[HSE06@PBE] SnSiO4(0 1 0) slab (Cmmm, orthorhombic), 6.4 Å thick: E_vac − E_VBM = 8.87 eV
[DFT (PBEsol)] WMoSe2Te2, nanosheet (remark: doubtful): E_vac − E_VBM = 5.48 eV
[DFT (r2SCAN)] titanium trisulphide, nanosheet: E_vac − E_VBM = 5.57 eV
[DFT (PBEsol)] hafnium zirconate(1 0 0) slab (P21, monoclinic), 15.1 Å thick: E_vac − E_VBM = 7.27 eV
[DFT (PBE)] Ge2STe(0 1 0) slab (Cm, monoclinic), 8.1 Å thick: E_vac − E_VBM = 4.95 eV
[DFT (PBEsol)] aluminum orthotantalate(1 0 0) slab (C2/m, monoclinic), 17.4 Å thick: E_vac − E_VBM = 7.65 eV
[DFT (r2SCAN)] Sn3SSe5, neutral selenium-site vacancy (site 2 of 5) in a sheet, calculated in a cell of 27 atoms (remark: doubtful): E_vac − E_VBM = 5.08 eV
[DFT (PBEsol)] low quartz (silicon(IV) oxide), (0001)-oriented surface, 5.5 Å thick: E_vac − E_VBM = 8.25 eV [experiment: SiO2 (amorphous): ionisation energy = 9.4 eV]
[hybrid DFT (HSE06)] InGaAs2(11-20) slab (P3m1, trigonal), 10.3 Å thick: E_vac − E_VBM = 5.37 eV
[HSE06@PBE] CsNa2BO3(1 0 0) slab (Pmmn, orthorhombic), 8.8 Å thick: E_vac − E_VBM = 5.36 eV
[DFT (PBE)] Mg3NP(1 0 0) slab (Pnma, orthorhombic), 8.9 Å thick: E_vac − E_VBM = 3.38 eV
[HSE06@PBE] Ga4TeSe2S (P2/m, monoclinic), nanosheet, 2-layer stack: E_vac − E_VBM = 5.63 eV